DFT results

formula  space group  system  method  remark  result
HfMnIrRh  F4̄3m  (110) slab, 4.4 Å thick layer  PBEsol+SOC  -  net moment 1.04 μB/atom
K2Mg2AsBi  P4mm  -  DFT (LDA)  -  calculated widest gap near the Fermi level 0.531 eV; calculated gap between filled and empty levels 0.531 eV
SrCu₃  R3̄m  -  DFT-PBEsol  -  energy of formation -0.04 eV/atom
YbPb3  -  (111) film, about 8 Å thick, with Pd for the outermost Pb  DFT-r2SCAN  doubtful: the average over energy may be far from the value at the Fermi level itself, and can even change the other way  density of states within about 0.2 eV of the Fermi level 3.188 states/eV per atom
Ir5Al6  Immm  (001) surface, 19.0 Å film  DFT-r2SCAN  doubtful: the k-mesh, or the interpolation on it, may be too coarse  work function 4.81 eV
VPd  Pnma  (100) slab, 9.2 Å thick layer  DFT-r2SCAN  -  net moment 1.03 μB/atom
Pd₃AuSb₈  R3̄  (0001) slab, 3.8 Å thick layer  DFT-r2SCAN  -  surface energy 0.46 J/m2
MgLaZn₂In  I4̄m2  indium-site germanium (Ge_{In}), substituted fraction x = 1/5  DFT-PBEsol  -  density of states within about 0.4 eV of the Fermi level 0.509 states/eV per atom
Sr₄CaBi₂O₂  P4/mmm  -  DFT-PBEsol  -  hole mass (harmonic mean over directions) 0.151 m_e; shear modulus (Hill average) 28.12 GPa; Young's modulus (Hill average) 70.33 GPa; elastic constant C11 75.73 GPa; elastic constant C12 44.07 GPa; elastic constant C13 23.20 GPa
niobium diphosphide  C2/m  -  DFT-r2SCAN  -  shortest distance between two atoms 2.191 Å
Y₃Pd₂Al  P4/mmm  (110) slab, 4.9 Å thick layer  DFT-PBEsol  -  surface energy 1.13 J/m2
HfSeTe  -  neutral selenium vacancy (V_{Se}) (site 2 of 3) in a sheet, 27 atoms per supercell  DFT-HSE06  -  calculated widest gap near the Fermi level 0.676 eV